MACE-MPA-0 (machine-learned potential) gives In3Y3RhCuZn (space group P-62c) a formation enthalpy of -0.56 eV/atom.

SevenNet-0 (machine-learned potential) gives TaCo2 (space group #65) a formation enthalpy of -0.22 eV/atom.

vdW-DF-cx predicts that Zr4RhMn (space group I422) has a mean density of states in a window of roughly ±0.2 eV centred on E_F of 1.097 states/eV per atom.

PET-OMat-S (machine-learned potential) gives ZnGeSi2N4 (space group I-4) (remark: without LO-TO splitting) a highest phonon wavenumber at q = 0 (without LO–TO splitting) of 861 cm^-1.

PBEsol predicts that MoRu4Al3 (space group #47) (remark: doubtful: it relaxed to a cell whose proportions differ from the given one's by over 8%) has a volume of 13.5 Å^3/atom.

PBEsol gives Cs2NaTiCl6 (space group #225) (under 3 GPa) a magnetization M of 0.10 μ_B/atom.

r2SCAN predicts that CaZrSeO6 (space group #149) ((11-20) in-plane biaxial strain of +0.8%) has a strain energy E_s of 0.630 meV atom⁻¹ and an average in-plane stress (tensile positive) of 1.289 GPa.

PET-OMat-S (machine-learned potential) predicts that Cr2TiTe2Se2 (space group Cm) (-0.5% uniaxial strain along [100]) has a volume of 22.3 Å^3/atom.